Calculated properties

crystal & space group & theory & result \\
\hline
SnSb$_{2}$P$_{2}$I$_{2}$ & R3m & PBE+D3(BJ) & ρ$_{calc}$ 5.987 g/cm3; average nearest-neighbour interatomic distance 2.873 Å; unit cell dimension a 3.868 Å; c lattice constant 43.54 Å; first-shell ⟨d⟩ at the Sb site 3.029 Å \\
ZnSnSeTe & P4/mmm & r²SCAN & ρ$_{calc}$ 6.358 g/cm3; average nearest-neighbour interatomic distance 2.894 Å; unit cell dimension a 4.093 Å; c lattice constant 6.090 Å; ⟨d$_{NN}$⟩ (Zn site, 6-fold coordination) 2.945 Å \\